Computed values

GGA-PBEsol run on HfPt2Ni (I4/mmm) finished: ΔH_f = -0.9 eV atom⁻¹
PET-OMAD-S (machine-learned potential) run on In5Ga3P8 (R3m) finished: ΔH_f = -0.2 eV atom⁻¹
HSE06+D3(BJ) run on Ta3S2 (I4/mmm) finished: ΔH_f = -0.9 eV atom⁻¹
r²SCAN run on Ti2GaC (R-3m) finished: ΔH_f = -0.9 eV atom⁻¹
r²SCAN-L run on Au2Cu2Sn (I4mm) finished: ΔH_f = 0.0 eV atom⁻¹
HSE run on MoWGe2Si2 (C2/m) finished: ΔH_f = -0.2 eV atom⁻¹
GGA-PBEsol run on Ga3Al2As4Sb (R3m) finished: ΔH_f = -0.3 eV atom⁻¹
MACE-MPA-0 (machine-learned potential) run on Ba2TiSnS6 (Fm-3m) finished: ΔH_f = -1.2 eV atom⁻¹
HSE run on YNi2Cu4 (I4/mmm) finished: ΔH_f = -0.1 eV atom⁻¹
DFT-LDA run on Sr2AsI (R-3m) (remark: doubtful: it includes the strain energy of another functional's geometry) finished: ΔH_f = -1.6 eV atom⁻¹
DFT-LDA run on ZnHg4Se4Te (I-4m2) finished: ΔH_f = -0.3 eV atom⁻¹
vdW-DF2 run on MnGeF6 (P-1) (remark: doubtful: it includes the strain energy of another functional's geometry) finished: ΔH_f = -2.5 eV atom⁻¹
r²SCAN run on Ca2AlSi (Amm2) finished: ΔH_f = -0.5 eV atom⁻¹
r²SCAN run on W3Ag (Pm-3m) finished: ΔH_f = 0.6 eV atom⁻¹
RPA@r²SCAN run on LaMnSi3 (I4mm) finished: ΔH_f = -0.4 eV atom⁻¹
GGA-PBEsol run on B7P4Sb3 (R3m) finished: ΔH_f = 0.1 eV atom⁻¹
WC run on CsTl2I3 (P-3m1) finished: ΔH_f = -1.0 eV atom⁻¹
r²SCAN run on PbSn4SeTe4 (I4mm) finished: ΔH_f = -0.3 eV atom⁻¹
PET-OMat-S (machine-learned potential) run on MoCoAl5 (P4/mmm) finished: ΔH_f = -0.3 eV atom⁻¹
DFT-LDA run on Zn2NiSi (P63/mmc) finished: ΔH_f = -0.2 eV atom⁻¹
HSE run on BaLa2Fe (R3m) finished: ΔH_f = 0.6 eV atom⁻¹
PET-OMat-S (machine-learned potential) run on HfTiZr6Pd4 (I4mm) finished: ΔH_f = -0.5 eV atom⁻¹
BEEF-vdW run on LiNaMoO4 (I-4) finished: ΔH_f = -2.2 eV atom⁻¹
GGA-PBEsol run on Ag2Al (C2/c) finished: ΔH_f = -0.1 eV atom⁻¹
GGA-PBEsol run on NaCuHgHfSSe3 (P1) finished: ΔH_f = -0.7 eV atom⁻¹
GGA-PBEsol run on Be2Cd2SeTe3 (Amm2) finished: ΔH_f = -0.4 eV atom⁻¹
GGA-PBEsol run on MgGa2SnN4 (I-42m) finished: ΔH_f = -0.5 eV atom⁻¹
r²SCAN+D3(BJ) run on In3Ga3SSe5 (Cm) finished: ΔH_f = -0.7 eV atom⁻¹
AM05 run on InGaAlP3 (P63mc) (remark: doubtful: it includes the strain energy of another functional's geometry) finished: ΔH_f = -0.4 eV atom⁻¹
HSE run on Ga2Al2N3Sb (C2) finished: ΔH_f = -0.3 eV atom⁻¹
r²SCAN-L run on Sc2TeSe (P63/mmc) finished: ΔH_f = -1.5 eV atom⁻¹
GGA-PBEsol run on TiNb4CN4 (P3m1) finished: ΔH_f = -1.2 eV atom⁻¹